Compound; Case; Functional; Remark; Result
amorphous Si3N4 surface terminated with 4.3 NH2 and 4.3 NH per nm²; etch step (*N)2(*NH)Si(NH2) + HF(g) + H2O(g) → (*N)(*NH)SiF(NH2) + *NH + H2O(g) (HF breaking the Si-N back bond (to *N), with H2O as the proton's relay), at the Si atom initially coordinated to four N atoms at 1.71, 1.71, 1.81 and 1.85 Å, breaking the 1.81 Å bond, 1.16 nm² supercell; HSE06-D3(BJ)//r²SCAN+rVV10; "r2SCAN+rVV10 missed its lab check on barriers; a lower path may exist; its edge-sharing tetrahedra may be unusually reactive; one patch of a glass that a learned potential made; one site of one small amorphous model; the surface is metastable, as it has a lower form"; "activation energy Ea with respect to the adsorbed reactant state 1.54 eV; transition-state energy relative to the separated reactants -0.15 eV; E(TS) − E(adsorbed products) 1.55 eV"
amorphous La2Si2O7; reaction La-O + NH3 → La-NH2 + H-O of one molecule with one La-O bond, at one 2.68 Å bond picked as typical, with the attacked La bonded to 7 O, and the leaving O to 1 Si and 3 La at angles of 88°, 102° and 105° to the bond; r²SCAN on r²SCAN+rVV10 geometries; "barely checked against measurements; a learned potential made the glass; other bonds change too; probably about 0.2 eV too low, to judge by coupled cluster on molecules; the search is unsure in glasses with a metal; a higher saddle may lie on the way"; barrier height from the molecule's lowest-energy configuration adjacent to the bond 0.84 eV
H-terminated Ge(110) with one H per top-layer Ge atom; "etch step Br2(g) → Br (on a further H) + Br (on the site's own Ge and its neighbour Ge), with the surface's Ge-Ge (the named bond) and Ge-Ge and Ge-H parted, which frees HBr (the first reaction of Br2 near the Ge-Ge back bond of (*Ge)(*GeH)GeBr2; once the site has reacted with 1 HBr), cell area 1.36 nm²"; RPBE//r²SCAN+rVV10; "r2SCAN+rVV10 missed its lab check on barriers; a lower path may exist; another bond may react more easily"; "energy barrier from the adsorbed state 0.50 eV; transition-state energy relative to the separated reactants 0.50 eV; Ea,rev 1.37 eV"
unmodified (001) face of monoclinic-phase WO3; etch step Cl2(g) → Cl (on 1 O) + Cl (on 1 W) (Cl2 breaking its Cl-Cl bond), cell area 1.08 nm²; r²SCAN+rVV10; not checked against measurements; "energy barrier from the adsorbed state 1.34 eV; transition-state energy relative to the separated reactants 0.82 eV; Ea,rev 0.48 eV; effective activation energy Ea,eff (largest uphill climb from any state to a later one) 1.34 eV"